Calculated properties

a free-standing brookite TiO₂ nanosheet with (210) faces and 4 cation layers (orientation given for a 9.2 × 5.4 × 5.1 Å bulk cell, each surface carrying 4 adsorbed HF per 73 Å²) was studied in one-shot HSE06 on r2SCAN+rVV10 orbitals and geometries (remark: not checked against measurements; sensitive to the arrangement of H; one-shot gaps come out too wide in this compound; the k-mesh can miss a band edge), where its electron affinity (from the bulk band edge, mean of both faces) equals 4.21 eV. an unsupported 6-cation-layer Hf₀.₅Zr₀.₅O₂ (010) slab cleaved from the centrosymmetric orthorhombic Pbcn phase (4.9 x 5.7 x 5.2 Å reference cell for hkl, interleaved Hf and Zr planes, top and bottom surfaces each with 1 H₂O adsorbed per 26 Å² cell) was studied in HSE06 on r2SCAN+rVV10 geometries (remark: not checked against measurements; it may have no barrier to the lower form; sensitive to the arrangement of H; only metastable; the k-mesh can miss a band edge), where its electron affinity (from the bulk band edge, face with the higher vacuum level) equals 1.97 eV and its electron affinity (from the bulk band edge, face with the lower vacuum level) equals 1.45 eV. a free-standing (100) film of 6 cation layers cut from polar orthorhombic (Pca21) HfO2 (polar axis c, with 2 NH3 taken up on each face per 25 Å² cell) was studied in HSE06 on r2SCAN+rVV10 geometries (remark: not checked against measurements; the lowest empty level may be a vacuum state; it may have no barrier to the lower form; sensitive to the arrangement of H; only metastable; the k-mesh can miss a band edge), where its electron affinity (mean of both faces) equals 0.61 eV and its calculated band gap (counting any surface states) equals 4.44 eV. a free-standing (0001) film of 3 cation layers cut from wurtzite (P63mc) GaN (2×2 cell, with 3 × (OH⁻ added on the positive face and H⁺ added on the negative face) per 35 Å² cell) was studied in one-shot HSE06 on r2SCAN+rVV10 orbitals and geometries (remark: not checked against measurements; sensitive to the arrangement of H; the k-mesh can miss a band edge), where its electron affinity (from the bulk band edge, polarization's positive face) equals 2.34 eV.